formula & symmetry & case & functional & remark & ΔE$_{f}$ [eV] \\
\hline
Ga3AlN2P2 & Cm & neutral Ga vacancy (next to 2 N), 32-atom cell, from the pure elements & PET-OMat-S (machine-learned potential) & - & 3.39 \\
ordered Sn$_{0.75}$Si$_{0.25}$O$_{2}$ & Cmmm & Va$_\text{O}^{×}$ (next to 3 Sn), 24-atom cell, from the pure elements & DFT (LDA) & doubtful: it includes the strain energy of another functional's geometry & 4.68 \\
ordered Sn$_{0.5}$Ge$_{0.5}$O$_{2}$ & Cmmm & Ge$_\text{Sn}^{×}$, 24-atom cell, from the pure elements & DFT-PBEsol & - & 0.09 \\
ordered Hf$_{0.5}$Zr$_{0.5}$N & P$\bar{3}$m1 & Va$_\text{Hf}^{×}$, 32-atom cell, from the pure elements & vdW-DF-C09 & doubtful: it includes the strain energy of another functional's geometry & 4.68 \\
ordered W$_{0.5}$Mo$_{0.5}$S$_{0.25}$Se$_{1.75}$ & P3m1 & S$_\text{W}^{×}$ (next to 3 S and 3 Se), 36-atom cell, from the pure elements & PBE+D3(BJ) & - & 4.65 \\
Hf2NbCN2 & P3m1 & neutral C vacancy, 24-atom cell, from the pure elements & LAK & doubtful: it includes the strain energy of another functional's geometry & 1.60 \\
Cd$_{7}$S$_{5}$Te$_{2}$ & R3m & Va$_\text{S}^{×}$ (site 2 of 5), 42-atom cell, from the pure elements & DFT (LDA) & - & 2.79 \\
BiSbTe$_{3}$ & R3m & Va$_\text{Bi}^{×}$, 35-atom cell, from the pure elements & PET-OMat-S+D3(BJ) (machine-learned potential) & - & 1.72 \\
CrVS$_{4}$ & P$\bar{6}$m2 & Cr$_\text{V}^{×}$, 24-atom cell, from the pure elements & DFT (LDA) & doubtful: it includes the strain energy of another functional's geometry & 0.55 \\
ordered Ga$_{0.5}$Al$_{0.5}$P & P$\bar{4}$m2 & Va$_\text{Ga}^{×}$, 32-atom cell, from the pure elements & PBE+D3 & - & 4.67 \\
SnSiGe2 & R3m & neutral Sn vacancy, 28-atom cell, from the pure elements & DFT-PBE & - & 1.77 \\
Ga$_{5}$Al$_{2}$As$_{7}$ & Cm & As$_\text{i}^{×}$, 42-atom cell, from the pure elements & DFT (r2SCAN) & doubtful: it includes the strain energy of another functional's geometry & 3.63 \\